- Ag7Zn3 [C2/m], -3% biaxial strain in the (001) plane: SOGGA11 DOS within ~0.2 eV of EF 0.250 states/eV per atom
- ZnSnCl6 [P3]: DFT (PBEsol) electron effective mass m* 0.68 m0
- Bi6O8S [R-3]: DFT-LDA theoretical E_gap 1.72 eV
- Hf2ZrSe3Te3 [P3m1]: HSE06+D3(BJ) theoretical E_gap 0.00 eV
- Ti3GeN2 [P63/mmc], -2.25% biaxial strain in the (11-20) plane: DFT-LDA DOS within ~0.4 eV of EF 0.459 states/eV per atom
- Se [C2221], -2% uniaxial strain along [010]: DFT-LDA (remark: doubtful: it relaxed to a cell whose proportions differ from the given one's by over 8%) electron effective mass m* 0.89 m0
- sulfur [C2/c], -1.5% biaxial strain in the (100) plane: r²SCAN+D3(BJ) hole eff. mass (directional harmonic avg.) 2.011 m0, strain energy Es 0.696 meV/atom, mean in-plane stress (negative in compression) -0.241 GPa
- GdPt3Ge [P4mm], on the lattice of ScPt3Ge: PET-OMat-S (machine-learned potential) elastic modulus C44 54.76 GPa, Voigt-Reuss-Hill Poisson ratio ν_VRH 0.221, vL (polycrystal) 3.311 km/s, polycrystalline transverse sound velocity 1.982 km/s, Debye temperature (elastic) 246.2 K
- LiNGeO [R-3]: MACE-MPA-0 (machine-learned potential) Voigt–Reuss–Hill shear modulus 16.29 GPa, Young's modulus E in the Hill approximation 43.99 GPa, elastic modulus C11 71.45 GPa, elastic modulus C12 34.50 GPa, elastic modulus C13 41.74 GPa, elastic modulus C33 62.26 GPa
- 4H-tin disulfide [P63mc], -2% uniaxial strain along [11-20]: DFT-LDA median photon energy hν for optical transitions 5.127 eV
- MgHgS2 [Pmc21]: vdW-DF3-opt1 mean atomic volume 24.1 Å3/atom
- NiRuAl3 [I4mm]: HSE06 hybrid DFT DOS within ~0.4 eV of EF 0.224 states/eV per atom
- MgAlB4 [P6/mmm]: HSE06 hybrid DFT DOS within ~0.2 eV of EF 0.078 states/eV per atom
- Ir2Co5 [R-3m], +2.25% biaxial strain in the (0001) plane: DFT (PBEsol) a-axis length 2.645 angstrom, c 42.12 angstrom, crystallographic density Dx 13.26 g cm⁻³, avg. NN distance rNN 2.473 angstrom, shortest Co nearest-neighbour distance 2.416 angstrom, longest center-to-vertex distance in the Co coordination polyhedron 2.645 angstrom
- VPd3 [P63/mmc]: MEAM (force field) (remark: without LO-TO splitting) top zone-centre optical mode 258 cm⁻¹
- Mg2CdZnTe4 [Cm], -1.5% uniaxial strain along [001]: TPSSh theoretical lowest direct bandgap 2.197 eV